Calculated properties

N on O's site next to a vacancy of O in InGaZnO4 (P2/m) (with its cations ordered, in its lowest form at each charge) was studied in DD-r²SCAN (remark: not checked against measurements), where its lowest diagonal component of the elastic dipole tensor in its principal axes, for charge state +1 and a Fermi level at the valence band edge (positive if it swells the crystal) equals 1.4 eV, its elastic dipole P_mid (intermediate eigenvalue, positive for outward expansion of the crystal), charge +1, EF = VBM equals 2.0 eV and its most positive principal value of the elastic dipole tensor for charge state +1, Fermi level pinned at the VBM (positive for an expansive defect) equals 8.8 eV.